{"formula": "Cl-terminated Si(100)-(2×1) (one Cl per dimer atom) vs. a-SiO₂ (4.1 OH/nm²)", "case": "initial uptake of GeH4 with no inhibitor, p_precursor = 10 Pa", "xc": "transition-state theory on ωB97M-V//r2SCAN+rVV10 (no better than guessing on published processes)", "remark": "r2SCAN+rVV10 missed its lab check on sticking probabilities; first steps on ideal surfaces, not a film's selectivity; one patch of a glass that a learned potential made; the limits are for a further step that takes 1 s or no time; the reference surface relaxed to a lower form; the slab has a lower form; this approach missed its lab check on selectivity; uptake on Cl-terminated Si is rough", "lower limit of log10 of the uptake rate on Cl-terminated Si over that on SiO2 (400 °C)": -4.8, "lower limit of log10 of the uptake rate on Cl-terminated Si over that on SiO2 (500 °C)": -5.3, "lower limit of log10 of the uptake rate on Cl-terminated Si over that on SiO2 (600 °C)": -6.2, "upper limit of log10 of the uptake rate on Cl-terminated Si over that on SiO2 (400 °C)": -0.3, "upper limit of log10 of the uptake rate on Cl-terminated Si over that on SiO2 (500 °C)": -0.1, "upper limit of log10 of the uptake rate on Cl-terminated Si over that on SiO2 (600 °C)": -0.1}